Computed values

The (010) surface of SrLaMnSbO6 [Pc] was studied in DFT-r2SCAN, where its ionization potential (IP) equals 5.13 eV.

Within DFT-r2SCAN, a (100) slab of malayaite (CaSnSiO5) is found to have an ionization potential (IP) of 6.67 eV.